Calculated properties

Q: What does r2SCAN meta-GGA give for Pt6 Rh1 Ti2 (C2/m)?
A: The 400–700 nm absorption cross section per volume of a sphere in water in the small-particle limit is 8.3 μm²/μm³ and the 700–1350 nm absorption cross section per volume of a sphere in water in the small-particle limit is 3.0 μm²/μm³.

Task: estimate the r2SCAN meta-GGA result for La5 Si2 Sn1 (I4/mcm).
Answer: magnetization M 0.1 μ_B/atom

Task: estimate the r2SCAN meta-GGA result for C4 O12 Pb1 Sr3 (R32).
Answer: conduction-band effective mass 5.00 m₀

Task: estimate the HSE06 hybrid DFT result for grattarolaite (Fe$_{3}$O$_{3}$(PO$_{4}$)) (R3m).
Answer: computed minimum direct band gap 3.84 eV

Task: estimate the r2SCAN meta-GGA result for Np-237 Moessbauer spectrometry of Br8 Li2 Np1 Sn1 (P$\bar{1}$).
Answer: isomeric shift of Np referred to NpAl$_{2}$ -1 mm/s

Q: What does r2SCAN+rVV10 give for Y4Bi2N (I4/mmm)?
A: The average atomic basin volume of yttrium from Bader analysis is 17.5 Å³, the average atomic basin volume of bismuth from Bader analysis is 45.4 Å³ and the average atomic basin volume of nitrogen from Bader analysis is 15.5 Å³.

Q: What does r2SCAN meta-GGA give for Cu2 Nb1 Pt9 (P4/mmm)?
A: The CIELAB lightness is 86, the CIELAB a* (+ red, − green) is -1, the color parameter b* is 4 and the C* value in CIELAB color space is 4.

Task: estimate the r2SCAN meta-GGA result for Au3 Rh3 Sc2 (Pmmm).
Answer: heat of formation -0.7 eV per atom

Q: What does r2SCAN+rVV10 give for Fe(C$_{3}$H$_{6}$O)$_{2}$(SCN)$_{2}$ (P$\bar{1}$)?
A: The m$_{e}$* at 16° from a is 1.3 m₀ and the effective mass m$_{n}$* for electrons 16° away from [110] is 2.7 m₀.

Task: estimate the r2SCAN meta-GGA result for Ag1 Cu1 O2 (P2$_{1}$/c).
Answer: energy above the convex hull 25 meV per atom, E$_{coh}$ per atom 3.60 eV per atom and density 7.30 g/cm³

Task: estimate the r2SCAN meta-GGA result for YSc2Ga4 (Immm).
Answer: shear elastic modulus 56.2 GPa, E-modulus 137 GPa, ν 0.22, density 5.32 g/cm³, K 80.5 GPa and A$_{U}$ 0.31

Task: estimate the r2SCAN+U result for Bi4 Fe4 O15 Sr1 Ti1 (Cm).
Answer: magnetization M 0.0 μ_B/atom

Q: What does r2SCAN+rVV10 give for C23H14O3 (P-1)?
A: The average atomic basin volume of carbon from Bader analysis is 10.5 Å³, the average atomic basin volume of hydrogen from Bader analysis is 6.4 Å³ and the average atomic basin volume of oxygen from Bader analysis is 17.9 Å³.

Task: estimate the r2SCAN+rVV10 result for Fr1 Li1 Mg1 Po2 (I$\bar{4}$m2).
Answer: shortest Li–Po bond length 2.90 angstrom, shortest Mg–Po bond length 2.90 angstrom and shortest Fr–Po bond length 4.08 angstrom

Q: What does r2SCAN meta-GGA give for Rh2CoAl (P4/mmm)?
A: The N(E$_{F}$) is 0.55 per eV per atom.

Q: What does r2SCAN meta-GGA give for Ga4 Hf1 Ni1 (Cmcm)?
A: The unsigned quadrupole coupling constant (QCC) of Ni is 6.48 MHz and the highest zero-field quadrupole resonance frequency of the Ni nuclei is 3.25 MHz.